DFT results

We ran r²SCAN on an O atom (bonded to 2 Ga and 1 Zn; 2.88 Å from the defect) at an O vacancy (charge 0; the missing O was bonded to 1 Ga and 2 Zn; nearest metals Ga at 1.4 Å, Zn at 1.6 Å, Zn at 2.4 Å, Zn at 3.2 Å and In at 3.5 Å) in low-density amorphous InGaZnO4 (5.24 g/cm³) (remark: not checked against measurements; a learned potential made the glass; with the core hole its sign may differ) and found that its initial-state O 1s binding-energy shift (relative to its element's mean in the defect-free film) is -0.05 eV and its initial-state O 1s binding-energy shift (relative to the same atom without the defect) is -0.11 eV.